A Zn atom (neighbours O at 1.91, 1.96, 2.01 and 2.01 Å; nearest metal In at 2.86 Å; 2.46 Å from the defect) at interstitial H (charge +1; as a hydroxyl; nearest metals Zn at 2.4 Å, Zn at 2.5 Å, Zn at 2.6 Å, In at 2.7 Å and Zn at 3.0 Å) in amorphous In-Zn-O with In:Zn = 1:2 was studied in HSE06 ΔSCF on r2SCAN geometries (remark: not checked against measurements; a learned potential made the glass; without the cell's charged background, about 0.2 eV higher per unit of positive charge), where its core-electron binding energy shift ΔCEBE of Zn 2p from the Zn mean in the defect-free film equals 0.11 eV. Within r2SCAN ΔSCF, a metal with a share of the trapped electrons at interstitial H (charge -1; with two electrons trapped on metals) in amorphous In-Zn-O with In:Zn = 1:1 (remark: not checked against measurements; a learned potential made the glass; without the cell's charged background, about 0.2 eV higher per unit of positive charge; most sites may ionize in a larger cell; most sites include a lasting rearrangement of the glass; most sites are probably less stable than at charge +1) is found to have a mean Zn 2p core-level binding-energy shift over 13 Zn sites (relative to the Zn mean in the defect-free film) of -0.04 eV, a ΔE_B(Zn 2p) relative to the Zn average in the defect-free film (minimum of 13 Zn sites) of -0.38 eV and a highest Zn 2p core-level shift among 13 Zn sites, relative to the mean Zn 2p binding energy of the defect-free film of 0.41 eV. A Zn atom (with a share of the trapped electrons; neighbours O at 2.00, 2.04 and 2.07 Å; nearest metal Zn at 2.82 Å; 1.68 Å from the defect) at an O vacancy (charge 0; the missing O was bonded to 4 Zn; nearest metals Zn at 1.7 Å, Zn at 1.8 Å, Zn at 1.9 Å, Zn at 2.1 Å and Zn at 3.2 Å) in amorphous In-Zn-O with In:Zn = 1:5 was studied in LAK ΔSCF on r2SCAN geometries (remark: not checked against measurements; a learned potential made the glass; it may ionize in a larger cell), where its core-electron binding energy shift ΔCEBE of Zn 2p from the Zn mean in the defect-free film equals 0.13 eV. Within HSE06 ΔSCF on r2SCAN geometries, a Zn atom (neighbours O at 1.90, 1.90 and 1.96 Å; nearest metal Zn at 2.95 Å; 2.38 Å from the defect) at an O vacancy (charge +2; the missing O was bonded to 2 In and 1 Zn; nearest metals In at 2.1 Å, Zn at 2.4 Å, In at 3.0 Å, Zn at 3.0 Å and In at 3.2 Å) in amorphous In-Zn-O with In:Zn = 2:1 (remark: not checked against measurements; a learned potential made the glass; includes a lasting rearrangement of the glass; without the cell's charged background, about 0.2 eV higher per unit of positive charge) is found to have a core-electron binding energy shift ΔCEBE of Zn 2p from the Zn mean in the defect-free film of 0.60 eV. Within r2SCAN ΔSCF, a Zn atom (with a share of the trapped electrons; neighbours O at 1.98, 2.01 and 2.10 Å; nearest metal Ga at 2.50 Å; 1.64 Å from the defect) at an O vacancy with one H 2.2 Å away (charge -1; as H on metal; the missing O was bonded to 1 Ga and 2 Zn; the metals nearest to the vacant site are Zn at 1.6 Å, Ga at 1.7 Å, Zn at 1.7 Å, Zn at 2.7 Å and Zn at 3.3 Å) in glassy InGaZnO₄ (remark: not checked against measurements; a learned potential made the glass; it may ionize in a larger cell; metals trap two of the electrons, and in HSE06 such forms are almost never as stable as charge +1; without the cell's charged background, about 0.2 eV higher per unit of positive charge) is found to have a core-electron binding energy shift ΔCEBE of Zn 2p from the Zn mean in the defect-free film of 0.09 eV. Within r2SCAN ΔSCF, a Zn atom (neighbours O at 1.87, 1.93, 1.97 and 2.10 Å; nearest metal Zn at 2.85 Å; 2.47 Å from the defect) at an O vacancy (charge +2; the missing O was bonded to 2 Ga and 2 Zn; nearest metals Ga at 2.2 Å, Zn at 2.4 Å, Zn at 2.5 Å, Ga at 2.6 Å and Ga at 3.2 Å) in amorphous Ga-Zn-O with Ga:Zn = 1:1 (remark: not checked against measurements; a learned potential made the glass; without the cell's charged background, about 0.2 eV higher per unit of positive charge) is found to have a core-electron binding energy shift ΔCEBE of Zn 2p from the Zn mean in the defect-free film of -0.01 eV. Within LAK ΔSCF on r2SCAN geometries, a Zn atom (with a share of the trapped electrons; neighbours O at 2.03, 2.05 and 2.05 Å; nearest metal Zn at 2.54 Å; 1.27 Å from the defect) at an O vacancy (charge 0; the missing O was bonded to 4 Zn; nearest metals Zn at 1.3 Å, Zn at 1.7 Å, Zn at 1.8 Å, Zn at 2.9 Å and Zn at 3.5 Å) in amorphous Ga-Zn-O with Ga:Zn = 1:5 (remark: not checked against measurements; a learned potential made the glass) is found to have a core-electron binding energy shift ΔCEBE of Zn 2p from the Zn mean in the defect-free film of -0.22 eV. Within r2SCAN ΔSCF, a Zn atom (with a share of the trapped electrons; neighbours O at 1.96 and 1.98 Å; nearest metal Zn at 2.53 Å; 1.5 Å from the defect) at an O vacancy (charge 0; the missing O was bonded to 4 Zn; nearest metals Zn at 1.2 Å, Zn at 1.5 Å, Zn at 2.6 Å, Zn at 3.0 Å and Zn at 3.0 Å) in amorphous In-Zn-O with In:Zn = 1:3 (remark: not checked against measurements; a learned potential made the glass; it may ionize in a larger cell; includes a lasting rearrangement of the glass) is found to have a core-electron binding energy shift ΔCEBE of Zn 2p from the Zn mean in the defect-free film of 0.10 eV. Within LAK ΔSCF on r2SCAN geometries, a Zn atom (neighbours O at 1.87, 1.94, 1.97 and 2.03 Å; nearest metal Zn at 2.77 Å; 3.44 Å from the defect) at an O vacancy (charge +2; the missing O was bonded to 1 In and 3 Zn; nearest metals Zn at 1.9 Å, Zn at 2.1 Å, In at 2.5 Å, Zn at 2.6 Å and Zn at 3.1 Å) in a-InGaZnO (In:Ga:Zn = 2:1:3) (remark: not checked against measurements; a learned potential made the glass; without the cell's charged background, about 0.2 eV higher per unit of positive charge) is found to have a core-electron binding energy shift ΔCEBE of Zn 2p from the Zn mean in the defect-free film of -0.43 eV. A Zn atom (with a share of the trapped electrons; neighbours O at 1.97, 2.05 and 2.08 Å; nearest metal Ga at 2.48 Å; 2.02 Å from the defect) at an O vacancy (charge 0; the missing O was bonded to 2 Ga and 2 Zn; nearest metals Ga at 1.3 Å, Zn at 1.8 Å, Zn at 2.0 Å, Ga at 2.4 Å and Ga at 3.2 Å) in a-InGaZnO (In:Ga:Zn = 1:2:1) was studied in HSE06 ΔSCF on r2SCAN geometries (remark: not checked against measurements; a learned potential made the glass; includes a lasting rearrangement of the glass), where its core-electron binding energy shift ΔCEBE of Zn 2p from the Zn mean in the defect-free film equals 0.35 eV.